1. 5-atom Pt cluster on β-Si$_3$N$_4$(10$\bar{1}$0) with 4.5 NH$_2$ and 4.5 NH per nm², lowest form found, unreacted with the surface: GGA-PBEsol (remark: the same calculation in r2SCAN+rVV10 missed its lab check; an atom lies within the surface; may include a change of the surface itself; a lower flat form between the capping groups may have been missed; rests on an intact structure that is metastable against reacting with the surface; the flat form isn't level) detachment energy of one atom to an isolated adatom 1.49 eV